DFT results

| Compound | Space group | Case | Method | Remark | Result | experimental value |
|---|---|---|---|---|---|---|
| HfInCuSe4 | Imma, orthorhombic | neutral selenium-site vacancy (next to 1 Cu, 1 Hf and 2 In), 28-atom cell | B3LYP | - | calculated maximum gap around the Fermi energy 0.705 eV; calculated electronic gap between occupied and empty levels 0.705 eV | - |
| LiCl | P6_3/mmc, hexagonal | neutral chlorine-site vacancy, 48-atom cell | DD-r2SCANH | - | calculated maximum gap around the Fermi energy 5.012 eV; calculated electronic gap between occupied and empty levels 2.707 eV; cell spin magnetic moment 1 μB; maximum atom-resolved spin moment 0.007 μB | undoped LiCl (rock salt, Fm-3m): band gap = 9.4 eV (mostly low-temperature values) |
| SnRbCsI6 | F-43m, cubic | gallium substitutional on tin, 1 in 4 | DFT-PBEsol | doubtful: the result may have an error that comes from the set-up or the analysis | calculated maximum gap around the Fermi energy 0.358 eV | - |
| ZrP2O7 | Pnnm, orthorhombic | - | DFT-HSE06 | - | calculated maximum gap around the Fermi energy 6.113 eV; calculated electronic gap between occupied and empty levels 6.113 eV | - |